Calculated properties

At the DFT-LDA level, the (010) surface of Sr3InAlSi2 (Imm2) (7.2 Å film) (remark: doubtful: it includes the strain energy of another functional's geometry) shows a surface energy γ of 1.05 J/m2.

According to DFT (r2SCAN), the (001) surface of K2NaNbSe4 (I-42m) (10.9 Å film) has a surface energy γ of 0.29 J/m2.

At the MACE-MPA-0 (machine-learned potential) level, monoclinic TiVLiSe$_4$ (Cm, #8) shows an incompressibility of 34 GPa.

At the DFT (r2SCAN) level, the (11$\bar{2}$0) surface plane of trigonal AgCoRu$_2$ (P3m1, #156) (8.1-Å-thick slab) shows a density of states within about 0.2 eV of the Fermi energy of 0.766 states/eV per atom, a degree of spin polarisation around E$_F$ of -11.94 % and a maximum local spin moment of 2.125 μ_B.

According to HSE06+D3, a sheet of monoclinic InSe$_2$ (C2/m, #12) (layer count 1) has a calculated direct gap E$_g$,dir of 1.703 eV.

At the PET-OMat-S (machine-learned potential) level, monoclinic BiNi$_2$SbAs$_2$ (P2$_1$, #4) shows a mean atomic volume of 19.0 Å³/atom.

According to hybrid DFT (HSE06), LaPt2Au2 (Immm) has an incompressibility of 126 GPa.

At the DFT (r2SCAN) level, a neutral Au vacancy (5-fold site) in La3Au8In3 (P-1) (28-atom cell, from the pure elements) (remark: doubtful: it includes the strain energy of another functional's geometry) shows an E$_f$ of 0.66 eV.